Within revTPSS, Ga$_3$In$_2$PAs$_4$ [#160] (at 6 GPa) is found to have a calculated band gap of 0.5 eV.

GaInSSe [#160] (+1.6% biaxial strain in the (0001) plane, other dimensions held) was studied in HSE06@PBE, where its calculated band gap equals 1.0 eV.